Computed values

Be2 Ge1 P4 Sn1(211) slab (space group I-4, No. 82) / r²SCAN (remark: may be polar) / surface energy γ: 1.2 J/m^2